Computed values

formula  symmetry  method  refractive index at long wavelengths  electronic permittivity  refractive index at 589 nm  onset of direct absorption at 1 per μm [eV]  theoretical onset above band gap [eV]  onset of direct absorption at 10 per μm [eV]
spinel Y2CdSe4  Fd-3m  r2SCAN+rVV10 shifted to the HSE06 gap  2.50  6.25  2.68  1.66  0.18  3.37